At the r2SCAN level, dissolved Ni in Mo2N (I41/amd) (rich limits set by the pure elements or spontaneous vacancies, ignoring other compounds) (remark: this method missed its lab check; the host's order may not be its lowest; the perfect host can distort, which makes this less sure; may not be converged with the cell's size; this route is in doubt) shows an equilibrium E<sub>a</sub> for Mo-vacancy-assisted diffusion from the ground-state site, Mo-rich of 2.83 eV and an equilibrium activation energy Q for diffusion via Mo vacancies in the N-rich limit, measured from its lowest-energy site of 2.81 eV. At the PBEsol (partly with r2SCAN force constants) + T-matrix and Boltzmann transport level, Zr replacing Hf in baddeleyite-type hafnium(IV) oxide (direction-averaged value for charge-neutral defects) (remark: the same calculation in r2SCAN missed its lab check; the host's anharmonic force constants fit less well than usual) shows a k<sub>L</sub> (300 K, defect conc. 1e17 cm⁻³) of 13.1 W/m-K, a phonon heat conductivity for 1 × 10¹⁸ defects per cubic centimetre at 300 K of 13.1 W/m-K, a phononic thermal conductivity at 300 K with 1 × 10¹⁹ defects per cubic centimetre of 13.1 W/m-K, a phonon thermal conductivity at 300 K and a defect density of 1 × 10²⁰ cm⁻³ of 12.7 W/m-K and a phonon thermal conductivity at 300 K and a defect density of 1 × 10²¹ cm⁻³ of 10.5 W/m-K. According to HSE06, a near-interface Si dangling bond with Si-Ge, Si-O and Si-Si back bonds in the stack of SiO<sub>2</sub> on Si<sub>0.5</sub>Ge<sub>0.5</sub>(001) biaxially strained to match Si (at a depth of 0.7 Å in the Si<sub>0.5</sub>Ge<sub>0.5</sub> from interface 2) (remark: one site in one model; this method missed its lab check) has an A<sub>iso</sub>(29Si) of the atom with the highest spin population, q = 0 of -521.4 MHz. At the optB86b-vdW on r2SCAN geometries level, interstitial Al (Al<sub>i</sub>) diffusion in Ta<sub>4</sub>N<sub>3</sub> (I4/mmm, #139) (alloy with an ordered atomic arrangement) (remark: not checked against measurements) shows a migration energy in the (001) plane of 3.12 eV, an upper bound on the barrier to 3D long-range migration, E<sub>m</sub> of 4.31 eV and a transition-state solution energy of Al, highest saddle, vs. elemental bulk Al of 8.71 eV.